Within r2SCAN, BaRh2Ge2As4 in P-3m1 is found to have a volume of 20.5 Å³/atom.
Within r2SCAN, VWN3 in Pmc2_1 is found to have a volume of 9.7 Å³/atom.